First-principles data

According to HSE06 ΔSCF on r2SCAN geometries, a Zn atom (neighbours O at 1.98, 2.05, 2.08 and 2.09 Å; H at 1.75 Å; nearest metal Ga at 3.03 Å; 1.75 Å from the defect) at interstitial H (charge -1; as H on metal; nearest metals Zn at 1.8 Å, In at 1.9 Å, Ga at 2.6 Å, Zn at 2.7 Å and Ga at 3.4 Å) in low-density amorphous InGaZnO4 (5.53 g/cm³) (remark: not checked against measurements; a learned potential made the glass; usually not the lowest form at this charge; without the cell's charged background, about 0.2 eV higher per unit of positive charge) has a Zn 2p chemical shift in binding energy, referenced to the average of all Zn sites in the defect-free film of 0.12 eV.